formula & case & method & d(Sc–N) for the bond to the leaving group [Å] & imaginary frequency (absolute value) [1/cm] & Sc-O distance (forming bond) [Å] & attack angle relative to the bond to the leaving group [degrees] \\
\hline
TS1 for Sc–N cleavage by H$_{3}$PO$_{4}$ in the ScN cluster model ScCl$_{2}$(H$_{2}$O)-NHSc(OH)$_{2}$(H$_{2}$O) in aqueous solution & 3 further explicit waters, etchant at 1 mol/L, a path on which the metal first binds the new group; at this point: Sc-O forms & B3LYP-D4/C-PCM & 2.157 & 68 & 3.357 & 72 \\